Computed values

formula & theory & closest Ir separation at the energetically most favourable adsorption site [Å] & perpendicular height over the clean surface's highest atom, in the most favorable site [Å] & Bader charge in the ground-state adsorption site [e] & absolute value of the Hirshfeld-projected spin moment on the adatom, most stable site [Bohr magnetons] & hcp-site energy referenced to the fcc site [eV] \\
\hline
one Ta adatom on the Ir(111) surface biaxially compressed by 1.5% & r2SCAN+rVV10 & 2.39 & 1.87 & 1.22 & 0.00 & -0.237 \\